With r²SCAN, we obtain for a (010)-oriented orthorhombic Th2NiB10 surface in Pbam (B termination above Ni and, on the other side, 2 B termination above Th) an average surface formation energy of 2.50 J m-2 and an average of the principal surface stresses (mean of both faces, tension positive) of 1.1 N/m.
With HSE06, we obtain for a (010)-oriented monoclinic Y2MgHfO6 surface in P2_1/c (2 O termination above YO, from the bulk band edges) a conduction band minimum below the vacuum level of 0.87 eV.